Calculated properties

compound, symmetry, system, theory, remark, surface formation energy with respect to the bulk and H2 molecules [J/m2]
(11-20) ordered Si0.5Ge0.5 surface, #166, "hydrogen-terminated film, 5.9 Å thick", DFT (PBEsol), -, 0.251
(001) alpha-germanium surface, -, "hydrogen-terminated film, 5.7 Å thick", PBE+D3(BJ), doubtful: it includes the strain energy of another functional's geometry, 0.717